Calculated properties

HSE06 run on cubic SnS2 (Fd-3m) finished: computed max. energy gap near EF = 2.073 eV, computed energy separation between the highest filled and lowest empty states = 2.073 eV [experiment: SnS2 (CdI2 type, berndtite, P-3m1): band gap = 2.2 eV]
HISS run on Cu2ZnSnS4 (Pmn21) finished: computed max. energy gap near EF = 1.989 eV, computed energy separation between the highest filled and lowest empty states = 1.989 eV